DFT results

We ran rev-vdW-DF2 on CHCHCCCHC* on Ir(211) and found that its shortest bond from adsorbate C to surface Ir is 1.87 Å, its longest C-C bond length within the adsorbate is 1.46 Å and its C-H bond length within the adsorbate is 1.10 Å.